Calculated properties

According to BEEF-vdW on rescaled rev-vdW-DF2 geometries, substitutional H at a site 0.3 Å below the Ru(10-11) surface (vacancy formation included, H at the side of the vacancy) (remark: the same calculation in rev-vdW-DF2 missed its lab check on pure metals; metastable, as the impurity lies lower away from the site) has an E_sub(H_Ru), references ½ H2 gas and solid Ru of 0.90 eV and an E_segr from a like site at 4.4 Å depth to this site (negative if exothermic) of -1.76 eV.